Computed values

crystal  symmetry  case  functional  remark  ΔEf [eV]
AgCrTiS4  No. 24  neutral Ag-site vacancy (V_Ag), 28-atom cell, from the pure elements  PBEsol  -  0.60
YVN2  No. 194  neutral Y-site vacancy (v_Y), 32-atom cell, from the pure elements  r2SCAN  -  4.26
Cd4HgZnTe6  R3  neutral Hg-on-Te antisite (next to 3 Cd and 1 Zn), 24-atom cell, from the pure elements  PET-OMAD-S (machine-learned potential)  -  2.35
ZrTiAs2  No. 160  neutral Ti-site vacancy (V_Ti), 28-atom cell, from the pure elements  SevenNet-0 (machine-learned potential)  -  1.69
RaGa2SiSe6  P1  neutral Se interstitial, 30-atom cell, from the pure elements  HSE06  -  1.57
MgPb2Sn2Se5  No. 44  neutral Se on the Pb site (Se_Pb) (site 2 of 2), 30-atom cell, from the pure elements  PET-MAD-S 1.6 (machine-learned potential)  -  2.14
MgZrGa6  P4/mmm  neutral Mg-on-Ga antisite (site 1 of 2), 32-atom cell, from the pure elements  MACE-MPA-0 (machine-learned potential)  -  0.05
Zr6FeAl2  No. 189  neutral Al-site vacancy (V_Al), 27-atom cell, from the pure elements  revTPSS  doubtful: it includes the strain energy of another functional's geometry  2.85
MgCd6Se3Te4  No. 160  neutral Te-site vacancy (V_Te) (site 3 of 4), 42-atom cell, from the pure elements  PBEsol  -  2.43
CaZnSn  F-43m  neutral Ca-on-Sn antisite, 24-atom cell, from the pure elements  r²SCAN+SOC  -  2.75
YCu6Ge2  No. 123  neutral interstitial H (H_i), 36-atom cell, from the pure elements  r²SCAN+rVV10  -  0.14
Ta3AlB8  No. 191  neutral Al-site vacancy (V_Al), 48-atom cell, from the pure elements  r2SCAN  doubtful  -0.40